Computed values

PdNb2S6 (space group C2/m) | r2SCAN+D3(BJ) | a-axis length 11.80 Å | b-axis lattice constant 3.275 Å | length of lattice vector c 9.949 Å